{"formula": "tetragonal Cu2Ni5Fe", "sg": "I4/mmm", "xc": "r2SCAN+SOC", "orbital magnetic moment of iron with spins along c [μB]": 0.048, "Fe orbital moment for magnetization along the a axis [μB]": 0.052}
{"formula": "tetragonal GaMgLa2", "sg": "P4/mmm", "xc": "r2SCAN", "elastic anisotropy (universal index)": 1.8}
{"formula": "monoclinic OsAc2O6", "sg": "P21/c", "case": "189Os Mössbauer parameters", "xc": "r2SCAN", "quadrupole coupling eQV_zz at the Os site [mm/s]": -10.35, "electric field gradient Vzz at Os [×10²¹ V/m²]": -14.5, "ηQ(Os)": 0.89}
{"formula": "monoclinic CoCu2F6", "sg": "Cc", "case": "temp. 300 K", "xc": "r2SCAN+U", "lattice thermal conductivity κL in the a direction [W/(m·K)]": 1.5, "b-axis lattice thermal conductivity [W/(m·K)]": 1.4, "c-axis lattice thermal conductivity [W/(m·K)]": 0.98}
{"formula": "Cs2RbVF6", "sg": "R-3m", "xc": "r2SCAN+SOC", "magneto-crystalline anisotropy energy density K_MCA [MJ/m³]": -0.12, "magnetic anisotropy ΔE [meV per magnetic atom]": -0.14}
{"formula": "trigonal SiO2(10-10)/Mg2PN3(100)", "xc": "r2SCAN+rVV10", "work of separation [J/m2]": 2.14, "interfacial dipole [eV]": 1.63}
{"formula": "tetragonal Ir3RhZr2Si4", "sg": "P-4m2", "xc": "r2SCAN", "electric field gradient Vzz at Rh [×10²¹ V/m²]": 0.40}
{"formula": "Nb3Fe8Ir", "sg": "R3m", "xc": "r2SCAN", "electric field gradient Vzz at Ir [×10²¹ V/m²]": 0.01}
{"formula": "tetragonal AuZrHf", "sg": "I4mm", "xc": "r2SCAN", "electric field gradient Vzz at Hf [×10²¹ V/m²]": 2.83, "magnitude of CQ(Hf) [MHz]": 230, "highest Hf NQR frequency [MHz]": 49.4}
{"formula": "orthorhombic Ni2VB4", "sg": "Immm", "xc": "r2SCAN", "lowest of the three principal unscreened plasma energies [eV]": 2.52}
{"formula": "Zr2Pt2GaBi", "sg": "I-42d", "case": "N on Bi's site", "xc": "HSE06", "triple acceptor level (3-/2-) above Ev [eV]": 0.90, "triple acceptor level (3-/2-) below Ec [eV]": 0.35, "transition level (4-/3-) above Ev [eV]": 1.14, "transition level (4-/3-) below Ec [eV]": 0.11}
{"formula": "MnSi/AlN(000-1) contact", "xc": "r2SCAN with HSE06 band edges", "remark": "this method failed its lab check", "n-type Schottky barrier [eV]": 2.02, "p-type Schottky barrier [eV]": 3.59}